Within DFT (LDA), Pd₂Pt₃Ag₄ (Fmm2) (remark: doubtful: it includes the strain energy of another functional's geometry) is found to have an excess enthalpy over a mechanical mixture of I4/mmm Pd₅Ag₄ and I4/mmm Pt₅Ag₄ of 3.966 meV/atom.